According to DFT (r2SCAN), intermetallic Al9Ni4Pt2 (space group R3) has a formation enthalpy of -0.78 eV/atom. According to rMS-RPBEl, intermetallic ZrW2 (space group P6_3/mmc) (remark: doubtful: it includes the strain energy of another functional's geometry) has a formation enthalpy of -0.12 eV/atom. According to HISS, the (110) intermetallic Ti5Ru3 surface (space group P4/mmm) (8.6 Å film) has a vacuum work function of 4.49 eV. At the SevenNet-0 (machine-learned potential) level, the (100) Sr2ScO3F surface (space group P4/nmm) (10.1 Å film) shows a surface formation energy of 0.74 J m⁻². According to hybrid DFT (HSE06), Y2LuScS6 (space group C2/m) (remark: doubtful: it includes the strain energy of another functional's geometry) has a formation energy referenced to the Cmcm phases of YLuS3 and YScS3 of -1.353 meV/atom. At the DFT (r2SCAN) level, substitutional O on the N site (site 1 of 2) in calcium silicon nitride (CaSiN2) (space group Pna2_1) (1 in 16) shows an a-axis lattice constant of 5.403 Å, a b lattice parameter of 7.119 Å, a length of lattice vector c of 5.194 Å, an average distance from the impurity site to the 2 nearest atoms of 1.751 Å and a volumetric strain based on volume per atom of 0.797 %. At the SCAN+rVV10 level, a neutral native Zn interstitial in Zn3GeSb4 (space group I-42m) (32-atom cell, from the pure elements) (remark: doubtful: it includes the strain energy of another functional's geometry) shows a formation energy of -0.22 eV. According to hybrid DFT (HSE06), a sheet of W2SeTe3 (space group Cm) (2 layers) (remark: doubtful) has a CBM depth below vacuum of 3.36 eV. At the r²SCAN+rVV10 level, indium manganese vanadium fluoride (InMnVF6) (space group P312) shows a largest on-site spin moment of 4.410 μB. According to DFT (r2SCAN), substitutional C on the N site (site 2 of 3) in scandium indium nitride (ScIn5N6) (space group P31m) (1 in 18) has a calculated largest gap near EF of 0.838 eV and a calculated occupied-unoccupied gap of 0.838 eV. At the hybrid DFT (HSE06) level, AlAsS4 (space group I-4) shows a volume of 24.7 Å³ per atom. According to hybrid DFT (HSE06), Rb3RhCl5F (space group Cm) has an avg. NN distance (Cl) of 2.348 Å and an avg. NN distance (F) of 2.012 Å.